crystal; space group; theory; atomic volume [Å³/atom]
ordered TiRhGa₀.₅Al₀.₅; P6̄m2; MACE-MPA-0 (machine-learned potential); 14.9